First-principles data

Calculations on C_O near the a-Al2O3/a-InGaZnO4 interface (6.9 Å into the amorphous InGaZnO4 from interface 1) with HSE (remark: one site in one model; shallow levels aren't counted; includes a wider rearrangement of the stack) yield a Fermi-level-independent charge state in the band gap of amorphous InGaZnO4 of 6 e.
With HSE, we obtain for an O vacancy with added H and F near the interface of amorphous SiO2 on amorphous InGaZnO4 (2.2 Å into the amorphous InGaZnO4 from interface 1) (remark: one site in one model; shallow levels aren't counted) a Fermi-level-independent charge state in the band gap of amorphous InGaZnO4 of 2 e.